Simulation summary

Crystal  Symmetry  Method  Result
rhombohedral Li4Sn3O8  R-3m  r2SCAN meta-GGA  average Li Bader charge 0.90 e; average Sn Bader charge 2.50 e; average O Bader charge -1.39 e
Hf4Co2Ga5  P2/m  r2SCAN meta-GGA  average Hf Bader charge 1.40 e; average Co Bader charge -1.26 e; average Ga Bader charge -0.62 e